DFT results

formula & space group & system & method & remark & result \\
\hline
GaIn2Mg6 & P-62m & neutral Ga_i, 27-atom supercell, referenced to the pure elements & r²SCAN & doubtful & ΔE_f 1.6 eV \\
GeTe2 (germanium ditelluride) & - & (001) thin film, approximately 12 Å thick, with S on the outermost Te sites & optB86b-vdW & - & ionization potential (IP) 5.2 eV \\
AsGa3P2 & Cc & (0 1 0) slab, 11.7 Å slab & r²SCAN & - & calculated band gap 1.3 eV \\
HfPdZn4 & P6/mmm & - & HSE & - & density of electronic states g(E) within roughly 0.4 eV on either side of the Fermi level 0.256 states/eV per atom \\
KBr3 (potassium tribromide) & R-3m & - & HSE & - & calculated smallest valence-to-conduction band gap at the same k-point 3.540 eV \\
Au7Pd3 & C2/m & - & AM05 & - & density of electronic states g(E) within roughly 0.4 eV on either side of the Fermi level 0.421 states/eV per atom \\
Z-phase CrNNb & - & Cu_Cr, 1 in every 8 substituted & HSE & - & density of electronic states g(E) within roughly 0.4 eV on either side of the Fermi level 0.269 states/eV per atom \\
Re4Al11 & P-1 & neutral Al vacancy (site 4 of 6), 30-atom cell & r2SCAN+D3(BJ)+SOC & - & density of electronic states g(E) within roughly 0.4 eV on either side of the Fermi level 0.346 states/eV per atom \\
Al2Rh2Si & P-3m1 & - & HSE & - & average volume per atom 15 Å3/atom \\
AgHg2InSe4 & I-42m & neutral V_In, 32-atom supercell & HSE & - & calculated largest energy gap near the Fermi level 0.449 eV; calculated E_gap (HOMO-LUMO) 0.000 eV \\
PdSe6WZr & - & Cl_Se (site 4 of 6) in a sheet, 1 in every 18 substituted & r2SCAN+SOC & doubtful & electron work function 5.5 eV \\
Au4Nb & I4/m & (1 0 0) slab, 9.6 Å slab & r²SCAN & - & calculated band gap 0.0 eV \\
Hf2NZr & Cmmm & - & SevenNet-l3i5 (machine-learned potential) & - & average volume per atom 18 Å3/atom \\
Ca2Nb3O8 & C2/m & neutral V_Nb (site 2 of 2), 26-atom supercell, referenced to the pure elements & r²SCAN & doubtful: a missing or small moment may come from starting with too little spin, or none & ΔE_f 0.2 eV \\
InKS & Cmcm & (0 0 1) slab, 15.0 Å slab & TM & - & calculated smallest valence-to-conduction band gap at the same k-point 0.887 eV \\
Se4TeV & C2/m & 2D form, 4-layer & HSEsol & - & maximum local spin moment 1.747 μ_B \\